Computed values

rev-vdW-DF2 run on hydroxylated (101) face of α-cristobalite SiO2 with 4.9 OH nm⁻² present as single silanols, band of the Si-O stretch of OH bonded to Si (mixed with the motion of the slab's own bonds; bend of CH bonded to two C and Ir; one mode per cell) at the reacting site after the step O-H* + Ir(MeCp)(chd) → O-Ir(chd)* + MeCpH (chd = 1,3-cyclohexadiene), 1.6 nm² cell (remark: such values missed their lab check in r2SCAN+rVV10; the product may have lower forms) finished: band position (harmonic approximation) = 947 cm^-1
r2SCAN run on amorphous In-Ga-Zn oxide (In:Ga:Zn = 3:1:1), In atom (bonded to 5 O at 2.01 to 2.20 Å), defect-free, quenched sample 5 (remark: such values missed their lab check, which had only other elements; a learned potential made the glass) finished: indium-115 quadrupolar coupling C_Q = -201 MHz, EFG asymmetry parameter η = 0.86
RPBE//rev-vdW-DF2 run on SiH2Cl2 on the Si-terminated PtSi(011) surface (axes b < a < c) with a precoverage of 15.8 Si per nm², 1.58 nm² cell (remark: the same calculation in rev-vdW-DF2 missed its lab check on clean surfaces; the search may have missed a lower arrangement of the layer) finished: E_ads (negative if bound) = 0.23 eV, ΔE_ads relative to the clean surface (positive = weaker adsorption) = 0.01 eV
LAK on r2SCAN geometries run on amorphous InGaZnO4 with a low mass density of 5.53 g cm⁻³, In atom (neighbours O at 2.09, 2.10, 2.23 and 2.31 Å; nearest metal In at 3.10 Å; 1.72 Å from the defect) with the most spin in its sphere at an O vacancy holding one H (charge 0; as H on metal; the missing O was bonded to 2 In and 1 Ga; nearest metals In at 1.7 Å, In at 2.1 Å, Ga at 2.9 Å, Zn at 3.0 Å and Ga at 3.1 Å) (remark: not checked against measurements; a learned potential made the glass; it may ionize in a larger cell; the isotropic part lacks core polarization; this form is never the stable one in HSE06) finished: ¹¹⁵In hyperfine tensor average (A_xx + A_yy + A_zz)/3 = 4535 MHz, principal value of A(¹¹⁵In) with the smallest magnitude = 4431 MHz, ¹¹⁵In hyperfine interaction along the principal axis of second-strongest coupling = 4436 MHz, principal ¹¹⁵In hyperfine coupling constant of greatest magnitude = 4738 MHz
HSE06 run on α-quartz germania, Hf_Ge-N_O, charge +1, spin 1, about C1 symmetry, nucleus: O with 2 Ge at 1.73 to 1.74 Å, 2.7 Å from the atom with the most spin finished: ¹⁷O principal hyperfine coupling constant (smallest in magnitude) = -6.30 MHz, ¹⁷O principal hyperfine coupling constant (middle by magnitude) = -7.72 MHz, largest-magnitude principal value of the ¹⁷O hyperfine tensor = -13.0 MHz, core correction A_1c to the ¹⁷O Fermi-contact hyperfine coupling = 1.51 MHz
HSE06-D3(BJ) on r2SCAN+rVV10 geometries run on a parallel bilayer of WSi2N4 in AbBcBbA AbBcBbA stacking, at -2% biaxial strain, sites lettered from the bottom, anions in capitals (remark: not checked against measurements; sensitive to the layer spacing, which this method didn't relax) finished: relative energy with respect to AbBcBbA BcCaCcB stacking = 84.22 meV per unit cell
binary-encounter-Bethe (BEB) theory on G0W0 levels//ωB97X-D3(BJ) run on gaseous NiHCl, name: chlorohydridonickel (remark: not checked against measurements) finished: 100 eV total electron ionisation (EI) cross-section = 7.03 Å², 200 eV total electron ionisation (EI) cross-section = 6.00 Å², 500 eV total electron ionisation (EI) cross-section = 3.87 Å², 1000 eV total electron ionisation (EI) cross-section = 2.46 Å²
HSE06 on r2SCAN geometries run on amorphous In-Ga-Zn oxide (In:Ga:Zn = 2:3:1), O atom (bonded to 1 In, 1 Ga and 1 Zn; 3.64 Å from the defect) at interstitial H (charge -1; as a hydroxyl; nearest metals Ga at 2.4 Å, Ga at 2.5 Å, In at 2.6 Å, Ga at 2.8 Å and In at 3.2 Å) (remark: such values missed their lab check; a learned potential made the glass; the structure isn't a minimum in HSE06; metals trap two of the electrons, and in HSE06 such forms are almost never as stable as charge +1) finished: nuclear quadrupole coupling constant C_Q of ¹⁷O = 5.65 MHz
HSE06 ΔSCF on r2SCAN geometries run on tetragonal HfSiO4 (hafnium orthosilicate) (space group I41/amd), F_O-Y_Hf, charge 0, atom: F with 1 Si at 1.66 Å, 1 Y at 2.32 Å and 1 Hf at 2.47 Å, part of the defect (remark: such values missed their lab check, which had only other elements) finished: F 1s core-level shift with respect to F_O in the +1 charge state = -0.35 eV
LAK ΔSCF on r2SCAN geometries run on amorphous indium-gallium oxide (1:2 In:Ga), In atom (with a share of the trapped electrons; neighbours O at 2.14, 2.18, 2.25 and 2.31 Å; nearest metal Ga at 2.71 Å; 1.82 Å from the defect) at an O vacancy (charge 0; the missing O was bonded to 1 In and 2 Ga; nearest metals Ga at 1.7 Å, In at 1.8 Å, Ga at 2.4 Å, Ga at 3.4 Å and Ga at 3.4 Å) (remark: not checked against measurements; a learned potential made the glass; it may ionize in a larger cell) finished: In 3d chemical shift in binding energy, referenced to the average of all In sites in the defect-free film = -1.15 eV
optB88-vdW//rev-vdW-DF2 run on Al(CH3)2Cl* → Al(CH3)2* + Cl* on Al/Rh-terminated RhAl(110) with 7.9 preadsorbed CH3 per nm², 1.01 nm² cell (remark: the same calculation in rev-vdW-DF2 missed its lab check on clean surfaces' barriers; the saddle has no imaginary mode on a rigid slab; the layer rearranges into a higher form than its reference, and a lower one may exist; it binds differently on the clean surface) finished: difference in gas-referenced transition-state energy between the covered and clean surfaces (covered − clean) = 3.04 eV
PBEsol ΔSCF on r2SCAN+rVV10 geometries run on bare, unpassivated (-111) surface of the monoclinic polymorph of HfO2, surface Hf atom (bonded to 6 O, and to Cl of the adsorbate; 1.3 Å below the adsorbate-free surface's top heavy atom; one of 2 alike) beside reacted SiH3Cl (split into SiH3 (on O) and Cl (on Hf)), coverage 0.76 per nm² (remark: its lab check passed, but had no case like this; other products may be lower; less sure for a transition metal in a compound) finished: Hf 4f7/2 relative binding energy (substrate line set to zero) = 0.14 eV
HSE06 on r2SCAN+rVV10 geometries run on layered hexagonal (held flat) GaN with Ca on 8.33% of the cation sites and Hf on 8.33% of the cation sites, clamped to the wurtzite phase's (0001) plane at 0% biaxial strain, one quasi-random Ga40Ca4Hf4N48 cell (remark: not checked against measurements) finished: relative energy with respect to the wurtzite film = 446.6 meV per formula unit
a mean-field microkinetic model on optB88-vdW//rev-vdW-DF2 (worse than guessing on published processes) run on thermal ALD of Ru on Ru(10-15) using Ru(Me-amd)2(CO)2 and B2H6, doses: 10 Pa for 2 s then 100 Pa for 10 s, with 5 s purges, Me-amd: N,N'-dimethylacetamidinate (remark: this model missed its lab check; every site acts as a step edge in the model; the precursor already loosens a ligand as it lands; the model has no sink for the precursor's carbon, so any that stays limits growth; saturation is unsure, as dense layers rebuild the surface; no growth of Ru, with solid B favoured; that may be false, as this functional puts deposition too far uphill; not yet steady) finished: net growth per cycle (GPC) of Ru at 300 °C = 0.037 atoms/nm², net growth per cycle (GPC) of Ru at 400 °C = 0.082 atoms/nm²
ωB97X-D3(BJ) run on gaseous LaCl3(PMe3), name: trichloro(trimethylphosphine)lanthanum finished: distance between the central La atom and a coordinating Cl atom = 2.628 Å, La–P separation = 2.916 Å, Cl-La-Cl bond angle = 119 °, smallest Cl–La–P bond angle = 83 °, maximum Cl-La-P angle = 85 °
ωB97M-V/SMD//B3LYP-D4 run on aqueous cleavage of the Si-O bond of Si(OH)2F-OH by HO2⁻ (keeping its O-O bond), 3 further explicit waters, etchant at 1 mol/L, associative path (remark: this method missed its lab check) finished: Gibbs energy change ΔG for forming the prereaction complex from the separated reactants at 25 °C = -19.0 kJ/mol, ΔG_TS1 relative to the sum of the isolated reactants (Si–O bond making, T = 25 °C) = 9.7 kJ/mol, ΔG(INT) vs. separated reactants (adduct, 25 °C) = -21.6 kJ/mol, ΔG‡ of the second TS (Si–O scission with H transfer, 25 °C) measured from the separated reactants = 36.4 kJ/mol, free energy of the product complex with respect to the isolated reactants at 25 °C = -4.3 kJ/mol